| compound | case | theory | P Bader charge (mean of 3 atoms, 3.1 Å from defect centre) [e] | Ga Bader charge (mean of 3 atoms, 3.3 Å from defect centre) [e] | Ga Bader charge (mean of 2 atoms, 4.0 Å from defect centre) [e] | Ga Bader charge (mean of 3 atoms, 4.8 Å from defect centre) [e] | P Bader charge (mean of 3 atoms, 5.1 Å from defect centre) [e] |
|---|---|---|---|---|---|---|---|
| GaP | Cd–Te complex (Cd_Ga–Te_P), q = 0 | r2SCAN | -0.80 | 0.76 | 0.80 | 0.80 | -0.79 |